compound; system; theory; remark; result
hydroxylated α-Al2O3(0001) (15.3 bridging OH/nm²); gain peak (mostly the O-H stretch of weakly hydrogen-bonded OH bonded to two Al) in the infrared difference spectrum (after less before, reacting groups only, field normal to the surface, 20 cm-1 line width) of the step O-H* + SiCl4 → O-SiCl3* + HCl, 1.4 nm² cell; r2SCAN+rVV10; "not checked against measurements; the product may have lower forms"; IR intensity increase ΔI per cell, as one line of the same peak height 90 km/mol
interstitial C at the Si-terminated NiSi2(111)/Si-terminated 3C-SiC(111) coincidence interface; one solute atom per 1.13 nm², matched at 9:13 surface cells, rotated by 13.9°, SiC strained by 2.9% and 2.9%; PBEsol; "not checked against measurements; an idealized interface, with no sites tried inside the SiC"; ΔE_seg for the preferred segregation site, vs an interstitial site in bulk NiSi2 (<0 = bound) -1.62 eV
amorphous Si3N4 with 4.3×10¹⁴ cm⁻² NH2 and 4.3×10¹⁴ cm⁻² NH; Mo(CO)6 adsorbed, 1.16 nm² cell; transition-state theory on r2SCAN+rVV10; "not checked against measurements; one patch of a glass that a learned potential made; the slab has a lower form"; "molecular desorption activation energy from the local Arrhenius slope at 250 °C 0.44 eV; log10 of the attempt frequency for molecular desorption in s⁻¹ at 250 °C 16.8; log10 k_des (k_des in s⁻¹) for desorption of the intact molecule at 150 °C 11.6; log10 k_des (k_des in s⁻¹) for desorption of the intact molecule at 250 °C 12.6"
amorphous multicomponent oxide with In, Ga and Zn cations in a mole ratio of 1:2:1; "O atom (bonded to 3 In and 1 Ga; 3.07 Å from the defect) at interstitial H (charge -1; as H on metal; nearest metals In at 1.8 Å, Ga at 2.2 Å, Ga at 2.7 Å, Zn at 3.1 Å and In at 3.1 Å)"; HSE06 on r2SCAN geometries; "such values missed their lab check; a learned potential made the glass; usually not the lowest form at this charge"; ¹⁷O quadrupole coupling C_Q (eQV_zz/h) -1.48 MHz